Simulation summary

Q: What does HSE06 with spin-orbit coupling give for PbSnSeS (P4mm)?
A: The HSE06 energy gap without minus with spin-orbit interaction is 0.00 eV.